Relaxed structures from a DFT study of AlAs (F-43m); in shear on (110) along [001]

They can include metastable forms, forms that only their symmetry keeps from distorting, and reference structures, such as a clean host or a free molecule. Many lattices were held, and may come from another functional.

The crystal (AlAs), relaxed in r2SCAN with its shear strain held at 1.4% and its other strains free:
{"group": "Cm", "cell": {"a": 6.904, "b": 4.013, "c": 4.014, "beta": 124.74}, "sites": [["Al", "2a", 0.5, 0.5, 0.9986], ["As", "2a", 0.25, 0.5, 0.2514]]}

The crystal (AlAs), relaxed in r2SCAN with its shear strain held at 3.5% and its other strains free:
{"group": "Cm", "cell": {"a": 6.834, "b": 4.015, "c": 4.016, "beta": 123.96}, "sites": [["Al", "2a", 0.0001, 0, 0.9966], ["As", "2a", 0.2499, 0.5, 0.2534]]}

The crystal (AlAs), relaxed in r2SCAN with its shear strain held at 7% and its other strains free:
{"group": "Cm", "cell": {"a": 6.714, "b": 4.02, "c": 4.025, "beta": 122.73}, "sites": [["Al", "2a", 0.0005, 0, 0.9935], ["As", "2a", 0.2495, 0.5, 0.2565]]}

The crystal (AlAs), relaxed in r2SCAN with its shear strain held at 10.5% and its other strains free:
{"group": "Cm", "cell": {"a": 6.591, "b": 4.029, "c": 4.041, "beta": 121.58}, "sites": [["Al", "2a", 0.0011, 0, 0.9907], ["As", "2a", 0.2489, 0.5, 0.2593]]}

The crystal (AlAs), relaxed in r2SCAN with its shear strain held at 14% and its other strains free:
{"group": "Cm", "cell": {"a": 6.464, "b": 4.042, "c": 4.063, "beta": 120.55}, "sites": [["Al", "2a", 0.0019, 0, 0.9883], ["As", "2a", 0.2481, 0.5, 0.2617]]}

The crystal (AlAs), relaxed in r2SCAN with its shear strain held at 17.5% and its other strains free:
{"group": "Cm", "cell": {"a": 6.334, "b": 4.061, "c": 4.096, "beta": 119.7}, "sites": [["Al", "2a", 0.0029, 0, 0.9864], ["As", "2a", 0.2471, 0.5, 0.2636]]}

The crystal (AlAs), relaxed in r2SCAN with its shear strain held at 21% and its other strains free:
{"group": "Cm", "cell": {"a": 6.197, "b": 4.089, "c": 4.144, "beta": 119.17}, "sites": [["Al", "2a", 0.0041, 0, 0.9854], ["As", "2a", 0.2459, 0.5, 0.2646]]}

The crystal (AlAs), relaxed in r2SCAN with its shear strain held at 24.5% and its other strains free:
{"group": "Cm", "cell": {"a": 6.055, "b": 4.127, "c": 4.212, "beta": 119.06}, "sites": [["Al", "2a", 0.0054, 0, 0.9852], ["As", "2a", 0.2446, 0.5, 0.2648]]}

The crystal (AlAs), relaxed in r2SCAN with its shear strain held at 28% and its other strains free:
{"group": "Cm", "cell": {"a": 5.898, "b": 4.183, "c": 4.312, "beta": 119.8}, "sites": [["Al", "2a", 0.0066, 0, 0.9859], ["As", "2a", 0.2434, 0.5, 0.2641]]}

The crystal (AlAs), relaxed in r2SCAN with its shear strain held at 31.5% and its other strains free:
{"group": "Cm", "cell": {"a": 4.818, "b": 5.096, "c": 3.994, "beta": 124.52}, "sites": [["Al", "2a", 0.0578, 0, 0.9934], ["As", "2a", 0.4422, 0, 0.7566]]}

The crystal (AlAs), relaxed in r2SCAN with its shear strain held at 29.75% and its other strains free:
{"group": "Cm", "cell": {"a": 5.74, "b": 4.271, "c": 4.408, "beta": 121.96}, "sites": [["Al", "2a", 0.0073, 0, 0.9867], ["As", "2a", 0.2427, 0.5, 0.2633]]}

The crystal (AlAs), relaxed in r2SCAN with its shear strain held at 28.88% and its other strains free:
{"group": "Cm", "cell": {"a": 5.816, "b": 4.228, "c": 4.363, "beta": 120.91}, "sites": [["Al", "2a", 0.0069, 0, 0.9863], ["As", "2a", 0.2431, 0.5, 0.2637]]}

The crystal (AlAs), relaxed in PBEsol with its shear strain held at 1.4% and its other strains free:
{"group": "Cm", "cell": {"a": 6.904, "b": 4.013, "c": 4.013, "beta": 124.74}, "sites": [["Al", "2a", 0, 0, 0.9985], ["As", "2a", 0.25, 0.5, 0.2515]]}

The crystal (AlAs), relaxed in PBEsol with its shear strain held at 3.5% and its other strains free:
{"group": "Cm", "cell": {"a": 6.833, "b": 4.015, "c": 4.015, "beta": 123.96}, "sites": [["Al", "2a", 0.0001, 0, 0.9964], ["As", "2a", 0.2499, 0.5, 0.2536]]}

The crystal (AlAs), relaxed in PBEsol with its shear strain held at 7% and its other strains free:
{"group": "Cm", "cell": {"a": 6.712, "b": 4.02, "c": 4.024, "beta": 122.72}, "sites": [["Al", "2a", 0.0005, 0, 0.993], ["As", "2a", 0.2495, 0.5, 0.257]]}

The crystal (AlAs), relaxed in PBEsol with its shear strain held at 10.5% and its other strains free:
{"group": "Cm", "cell": {"a": 6.588, "b": 4.03, "c": 4.037, "beta": 121.56}, "sites": [["Al", "2a", 0.0011, 0, 0.99], ["As", "2a", 0.2489, 0.5, 0.26]]}

The crystal (AlAs), relaxed in PBEsol with its shear strain held at 14% and its other strains free:
{"group": "Cm", "cell": {"a": 6.459, "b": 4.043, "c": 4.058, "beta": 120.52}, "sites": [["Al", "2a", 0.002, 0, 0.9874], ["As", "2a", 0.248, 0.5, 0.2626]]}

The crystal (AlAs), relaxed in PBEsol with its shear strain held at 17.5% and its other strains free:
{"group": "Cm", "cell": {"a": 6.323, "b": 4.064, "c": 4.087, "beta": 119.66}, "sites": [["Al", "2a", 0.0031, 0, 0.9853], ["As", "2a", 0.2469, 0.5, 0.2647]]}

The crystal (AlAs), relaxed in PBEsol with its shear strain held at 21% and its other strains free:
{"group": "Cm", "cell": {"a": 6.18, "b": 4.093, "c": 4.13, "beta": 119.09}, "sites": [["Al", "2a", 0.0045, 0, 0.9836], ["As", "2a", 0.2455, 0.5, 0.2664]]}

The crystal (AlAs), relaxed in PBEsol with its shear strain held at 24.5% and its other strains free:
{"group": "Cm", "cell": {"a": 6.02, "b": 4.136, "c": 4.192, "beta": 119.04}, "sites": [["Al", "2a", 0.006, 0, 0.9824], ["As", "2a", 0.244, 0.5, 0.2676]]}

The crystal (AlAs), relaxed in PBEsol with its shear strain held at 26.25% and its other strains free:
{"group": "Cm", "cell": {"a": 5.912, "b": 4.178, "c": 4.24, "beta": 119.61}, "sites": [["Al", "2a", 0.007, 0, 0.9822], ["As", "2a", 0.243, 0.5, 0.2678]]}

The crystal (AlAs), relaxed in PBEsol with its shear strain held at 27.12% and its other strains free:
{"group": "Cm", "cell": {"a": 5.807, "b": 4.243, "c": 4.292, "beta": 120.95}, "sites": [["Al", "2a", 0.008, 0, 0.9832], ["As", "2a", 0.242, 0.5, 0.2668]]}

The crystal (AlAs), relaxed in PBEsol with its shear strain held at 26.69% and its other strains free:
{"group": "Cm", "cell": {"a": 5.869, "b": 4.205, "c": 4.262, "beta": 120.1}, "sites": [["Al", "2a", 0.0074, 0, 0.9826], ["As", "2a", 0.2426, 0.5, 0.2674]]}

The crystal (AlAs), relaxed in RPBE with its shear strain held at 1.4% and its other strains free:
{"group": "Cm", "cell": {"a": 7.018, "b": 4.079, "c": 4.08, "beta": 124.73}, "sites": [["Al", "2a", 0, 0, 0.9987], ["As", "2a", 0.25, 0.5, 0.2513]]}

The crystal (AlAs), relaxed in RPBE with its shear strain held at 3.5% and its other strains free:
{"group": "Cm", "cell": {"a": 6.947, "b": 4.081, "c": 4.082, "beta": 123.96}, "sites": [["Al", "2a", 0.0001, 0, 0.9968], ["As", "2a", 0.2499, 0.5, 0.2532]]}

The crystal (AlAs), relaxed in RPBE with its shear strain held at 7% and its other strains free:
{"group": "Cm", "cell": {"a": 6.826, "b": 4.086, "c": 4.092, "beta": 122.73}, "sites": [["Al", "2a", 0.0005, 0, 0.9938], ["As", "2a", 0.2495, 0.5, 0.2562]]}

The crystal (AlAs), relaxed in RPBE with its shear strain held at 10.5% and its other strains free:
{"group": "Cm", "cell": {"a": 6.702, "b": 4.095, "c": 4.107, "beta": 121.57}, "sites": [["Al", "2a", 0.0011, 0, 0.9914], ["As", "2a", 0.2489, 0.5, 0.2586]]}

The crystal (AlAs), relaxed in RPBE with its shear strain held at 14% and its other strains free:
{"group": "Cm", "cell": {"a": 6.576, "b": 4.108, "c": 4.133, "beta": 120.56}, "sites": [["Al", "2a", 0.0019, 0, 0.9891], ["As", "2a", 0.2481, 0.5, 0.2609]]}

The crystal (AlAs), relaxed in RPBE with its shear strain held at 17.5% and its other strains free:
{"group": "Cm", "cell": {"a": 6.446, "b": 4.128, "c": 4.169, "beta": 119.72}, "sites": [["Al", "2a", 0.003, 0, 0.9876], ["As", "2a", 0.247, 0.5, 0.2624]]}

The crystal (AlAs), relaxed in RPBE with its shear strain held at 21% and its other strains free:
{"group": "Cm", "cell": {"a": 6.314, "b": 4.154, "c": 4.216, "beta": 119.11}, "sites": [["Al", "2a", 0.0042, 0, 0.9866], ["As", "2a", 0.2458, 0.5, 0.2634]]}

The crystal (AlAs), relaxed in RPBE with its shear strain held at 24.5% and its other strains free:
{"group": "Cm", "cell": {"a": 6.176, "b": 4.19, "c": 4.283, "beta": 118.92}, "sites": [["Al", "2a", 0.0056, 0, 0.9865], ["As", "2a", 0.2444, 0.5, 0.2635]]}

The crystal (AlAs), relaxed in RPBE with its shear strain held at 28% and its other strains free:
{"group": "Cm", "cell": {"a": 6.026, "b": 4.243, "c": 4.382, "beta": 119.47}, "sites": [["Al", "2a", 0.007, 0, 0.9874], ["As", "2a", 0.243, 0.5, 0.2626]]}

The crystal (AlAs), relaxed in RPBE with its shear strain held at 31.5% and its other strains free:
{"group": "Cm", "cell": {"a": 4.907, "b": 5.136, "c": 4.065, "beta": 124.51}, "sites": [["Al", "2a", 0.0585, 0, 0.9944], ["As", "2a", 0.4415, 0, 0.7556]]}

The crystal (AlAs), relaxed in RPBE with its shear strain held at 30.63% and its other strains free:
{"group": "Cm", "cell": {"a": 5.862, "b": 4.32, "c": 4.496, "beta": 121.31}, "sites": [["Al", "2a", 0.0077, 0, 0.988], ["As", "2a", 0.2423, 0.5, 0.262]]}

The crystal (AlAs), relaxed in RPBE with its shear strain held at 29.75% and its other strains free:
{"group": "Cm", "cell": {"a": 5.908, "b": 4.298, "c": 4.452, "beta": 120.65}, "sites": [["Al", "2a", 0.0077, 0, 0.9875], ["As", "2a", 0.2423, 0.5, 0.2625]]}
